Simulation summary

Compound; Space group; System; Functional; Remark; Result
1T-TiS2; P-3m1, No. 164; Zn incorporated on the Ti sublattice, sublattice concentration 1/9; r²SCAN+rVV10; -; "a-axis lattice constant 3.417 Å; cell parameter along the c axis 5.658 Å; mean dopant–neighbour distance over the 6 closest atoms 2.485 Å; relative change in volume per atom -1.030 %"
Cd3 Se2 Te1; Fdd2, No. 43; neutral missing Te atom, 24-atom supercell; DFT (r2SCAN); -; "mean outward relaxation of the nearest neighbours around the defect -0.420 Å; maximum atomic displacement in the host lattice 0.838 Å"
Ir5 P1 Zr1; P4/mmm, No. 123; neutral Ir on the Zr site, supercell size: 28 atoms, reference: pure elements; DFT (PBEsol); -; E_form 3.89 eV
Cu1 Hf3(110) surface; P4/mmm, No. 123; 11.0 Å thin film; WC; doubtful: it includes the strain energy of another functional's geometry; γ_surf 1.94 J/m^2
Al1 Pd3; P4/mbm, No. 127; Au incorporated on the Pd sublattice (site 1 of 3), sublattice concentration 1/24; PET-MAD-S 1.6 (machine-learned potential); doubtful; substitution energy 0.08 eV
fluorite-type PtAl2; Fm-3m; Co substituting for Al, 1 in 16; optPBE-vdW; -; "DOS near EF (about ±0.4 eV) 0.475 states/eV per atom; spin polarisation near the Fermi level -13.49 %; total spin magnetic moment of the cell 0.762 μB; maximum local spin moment 0.981 μB"
C1 N6 Nb1 W6; P3m1, No. 156; -; DFT (r2SCAN); -; "a-axis lattice constant 2.878 Å; cell parameter along the c axis 20.09 Å"
Ag3 In1; I4/mmm, No. 139; -; v2-sregTM; -; "DOS near EF (about ±0.2 eV) 0.317 states/eV per atom; Fermi velocity averaged over the Fermi surface 11.59 10⁵ m/s"
Hg5 Mg1 Se1 Te5; P1, No. 1; P incorporated on the Te sublattice (site 2 of 5), sublattice concentration 1/15; DFT (r2SCAN); -; "a-axis lattice constant 4.555 Å; lattice constant b 9.122 Å; cell parameter along the c axis 10.16 Å; mean dopant–neighbour distance over the 4 closest atoms 2.476 Å; relative change in volume per atom -2.141 %"
BaRh2Zn; R-3m; (10-10) surface, 7.7 Å film; hybrid DFT (HSE06); -; computed VBM–CBM gap 0.00 eV
Co2 Cu3 Ni1(11-20) surface; P3m1, No. 156; 4.9 Å thin film; DFT (PBEsol); -; "avg. NN distance rNN 2.369 Å; z_max − z_min of the slab's atomic positions 3.645 Å; shortest interatomic distance 2.295 Å"
Mg1 Sr1 Zn1(100) surface; P4/nmm, No. 129; 9.0 Å thin film; DFT (PBEsol); doubtful; DOS near EF (about ±0.2 eV) 0.740 states/eV per atom
Ba1 Mn1 O8 S2; P321, No. 150; neutral Mn on the S site, 36-atom supercell; DFT (PBEsol); -; "total spin magnetic moment of the cell 16 μB; maximum local spin moment 3.951 μB"
Ta8 Ti1(100) surface; I4/mmm, No. 139; 19.6 Å thin film; hybrid DFT (HSE06); -; computed VBM–CBM gap 0.00 eV
Ru5Rh; Cm; -; DFT (r2SCAN); -; atomic volume 13.5 Å³ per atom
Mg1 Mn6 P4; P-6m2, No. 187; neutral Mg on the P site (6-fold site), supercell size: 33 atoms, reference: pure elements; MACE-MPA-0 (machine-learned potential); -; E_form 3.17 eV
CsK2At3; P-3m1; (10-10) surface, 9.0 Å film; DFT (PBEsol); -; computed VBM–CBM gap 2.36 eV
Ca4Ir; I41/amd; (001) surface, 4.0 Å film; vdW-DF3-opt2; -; DOS near EF (about ±0.4 eV) 0.676 states/eV per atom
F6 Ni1 Sn2(10-10) surface; P-3, No. 147; 5.1 Å thin film; hybrid DFT (HSE06); -; total magnetic moment per atom 0.22 μB per atom
Co1 Nb4 Ru5(010) surface; C2/m, No. 12; 8.4 Å thin film; DFT (r2SCAN); -; electron work function 4.54 eV
IrSn4; -; (100) film, about 13 Å thick, with Pb for the outermost Sn; DFT (r2SCAN); -; electron work function 3.89 eV
KFeO2; I-42d; Rb substituting for K, 1 in 8; optB86b-vdW; -; "computed widest DOS gap near the Fermi level EF 1.369 eV; computed HOMO-LUMO energy gap ΔEHL 1.369 eV"
Al1 C2 Zr5; P-6m2, No. 187; Sn incorporated on the Al sublattice, sublattice concentration 1/4; DFT (r2SCAN); -; substitution energy -0.83 eV
RuSbAs; P21/c; (010) surface, 6.4 Å film; DFT (r2SCAN); -; E_vac − E_CBM 4.73 eV
MgPtIn4; I4/mcm; -; MACE-MPA-0 (machine-learned potential); -; bulk modulus K 59 GPa
Au1 Ba1 Ga2 Mg1(010) surface; Imm2, No. 44; 11.4 Å thin film; DFT-LDA; -; DOS near EF (about ±0.2 eV) 0.601 states/eV per atom
Ru(0001) surface; R-3m, No. 166; 17.1 Å thin film; DFT (r2SCAN); -; γ_surf 2.67 J/m^2
TaWReS6; Cm; sheet, 2 layers; r²SCAN+D3(BJ); doubtful; E_vac − E_VBM 5.45 eV
In1 Se3 Sn1; P-1, No. 2; -; DFT (PBEsol); -; bulk modulus K 25 GPa
Co1 Y3(001) surface; Pnma, No. 62; 15.4 Å thin film; DFT (PBEsol); -; DOS near EF (about ±0.2 eV) 1.304 states/eV per atom
HfW4O12; I4/mmm; Mo substituting for W, 1 in 16; PET-OMAD-S (machine-learned potential); -; substitution energy 0.20 eV
Ni3 Pt1 Sc4(11-20) surface; R-3m, No. 166; 4.5 Å thin film; DFT (PBEsol); -; electron work function 3.34 eV